Simulation summary

| formula | symmetry | theory | workfunction [eV] |
|---|---|---|---|
| AuAl(110) slab | Pnma, no. 62 | DFT (LDA) | 4.60 |